First-principles data

formula & symmetry & case & method & remark & result \\
\hline
cadmium(II) sulfide (CdS) & F$\bar{4}$3m, No. 216 & in shear on (111) along [1-10], other stresses relaxed & r2SCAN & - & separation of the cadmium–sulfur neighbours most extended by the load when sheared to 17.5% strain 2.556 Å; separation of the cadmium–sulfur neighbours most extended by the load when sheared to 21% strain 2.560 Å; separation of the cadmium–sulfur neighbours most extended by the load when sheared to 24.5% strain 2.566 Å; separation of the cadmium–sulfur neighbours most extended by the load when sheared to 28% strain 2.572 Å; separation of the cadmium–sulfur neighbours most extended by the load when sheared to 31.5% strain 2.579 Å; separation of the cadmium–sulfur neighbours most extended by the load when sheared to 35% strain 2.587 Å \\
I transfer to the surface (MoI$_{4}$* → MoI$_{3}$* + I*) on the Si-terminated (112) slab of tetragonal MoSi$_{2}$ with a preadsorbed H layer of 7.3 atoms nm⁻² & - & 1.24 nm² cell & harmonic transition-state theory on r²SCAN+rVV10//rev-vdW-DF2 & the same calculation in rev-vdW-DF2 missed its lab check on clean surfaces' barriers; the surface itself rearranges; the layer rearranges into a higher form than its reference, and a lower one may exist; it may split as it lands; may be too fast, as any rise to the separated fragments isn't counted & log10 of the forward rate constant in s⁻¹ at 200 °C 9.8; log10 of the forward rate constant in s⁻¹ at 300 °C 10.3; log10 of the forward rate constant in s⁻¹ at 400 °C 10.6 \\
amorphous In-Ga-Zn-O (In:Ga:Zn = 2:1:1) & - & Ga atom (bonded to 5 O; 2.43 Å from the defect) at interstitial H (charge -1; as a hydroxyl; nearest metals Ga at 2.4 Å, In at 2.5 Å, Ga at 2.7 Å, Zn at 2.7 Å and In at 2.7 Å) & r2SCAN & such values missed their lab check; a learned potential made the glass; metals trap two of the electrons, and in HSE06 such forms are almost never as stable as charge +1; includes a lasting rearrangement of the glass & ⁷¹Ga NMR quadrupolar coupling parameter C_Q -15.8 MHz; asymmetry parameter η of the electric field gradient tensor 0.62 \\
β-ZrF4(100) with one added ZrF4 unit & - & ligand transfer F* + Sn(acac)2 → acac* + SnF(acac), which hands acac to the added Zr atom (originally bonded to 6 F), 1.54 nm² cell & rev-vdW-DF2//r²SCAN+rVV10 & not checked against measurements & energy of reaction from isolated reactants to desorbed products, with the surface in its most stable structure found -0.97 eV \\
clean Ag(111) single-crystal surface & - & ordered monolayer of the thiol C6HF5S (R-SH → RS* + ½ H2, R = pentafluorophenyl), 3.97 molecules per nm², 2 per cell & optB88-vdW on rev-vdW-DF2 geometries & this kind of calculation missed its lab check; without the metal adatoms that real thiolates bind; such changes were mostly too negative; noisy by about 0.05 eV & coating-induced work function change 1.09 eV \\
titanium monocarbide (TiC) & Fm$\bar{3}$m, No. 225 & indium impurity atoms dissolved, rich limits set by the pure elements or spontaneous vacancies, ignoring other compounds & PBEsol on r²SCAN geometries & the same calculation in r2SCAN missed its lab check & equilibrium activation energy Q for diffusion via C vacancies in the Ti-rich limit, measured from its lowest-energy site 2.95 eV; equilibrium activation energy Q for diffusion via C vacancies in the C-rich limit, measured from its lowest-energy site 4.36 eV \\
a single Mn adatom on Ta(110) & - & unreacted with the surface & r²SCAN+rVV10 & this method missed its lab check & atomic binding energy to the surface, referenced to the atom in vacuum (positive if bound) 3.45 eV \\
amorphous In-Ga-Zn-O (In:Ga:Zn = 3:1:1) & - & O atom (bonded to 2 In and 1 Ga; 2.15 Å from the defect) at interstitial H (charge -1; as H on metal; nearest metals In at 1.8 Å, In at 1.9 Å, In at 3.1 Å, In at 3.3 Å and Ga at 3.4 Å) & LAK on r²SCAN geometries & such values missed their lab check; a learned potential made the glass; usually not the lowest form at this charge & ¹⁷O quadrupole coupling constant (C_Q) 4.18 MHz \\
wurtzite aluminum nitride & - & Ag$_\text{Al}$, net spin 2 μB at charge 0 and 1 μB at charge -1 & HSE06 & such energies were too low in their lab check & vertical emission energy for radiative electron capture at charge state 0 3.35 eV; vertical optical transition energy for electron ionization at q = -1 4.37 eV; vertical emission energy for radiative capture of a hole by the defect in charge state -1 1.22 eV; vertical excitation energy from the VBM to the defect level, initial charge state 0 2.24 eV \\
rhodium aluminide (RhAl) & Pm$\bar{3}$m, No. 221 & La$_\text{Al}$ & r2SCAN & not checked against measurements & La impurity formation energy, referenced to bulk La and bulk Al 3.83 eV \\
the aqueous oxidation of the Si-Si bond of Si(SiH3)3-SiH3 (a cluster model of silicon) by H2O2 with HF & - & 3 further explicit waters, etchant at 1 mol/L, its parts already together, multistep oxidation & LC-ωPBE-D3(BJ)/SMD//B3LYP-D4 & this method missed its lab check & ΔG of the product complex vs. separated reactants (25 °C) -437.5 kJ/mol \\
HfZrO4 & Pc & Ti on Hf's site next to interstitial H, polar orthorhombic phase, Hf and Zr in alternate (001) planes, charge -3, C1 symmetry, local vibrational mode: the 2nd highest of 3 & r2SCAN & - & mode kinetic energy fraction on the defect H 0.98 \\